Crystal  Space group  Method  Result
Ta2NbN5  Cmcm  HSE06  calculated least direct gap 2.04 eV
Cs2LiLuCl6  Fm-3m  HSE06  calculated least direct gap 6.77 eV; density 3.80 g/cm³; energy above competing phases -3 meV/atom
SbCOI3  P4mm  HSE06  calculated least direct gap 0.52 eV
ZnInSbTe  Pmn21  HSE06  calculated least direct gap 1.08 eV
Si10N13  P-6  HSE06  calculated least direct gap 5.37 eV
Tl5S2I  P4/mbm  HSE06  calculated least direct gap 0.96 eV
KAgO  I4/mmm  HSE06  calculated least direct gap 2.97 eV
BaHgBO3  C2/m  r2SCAN+rVV10  calculated least direct gap 3.00 eV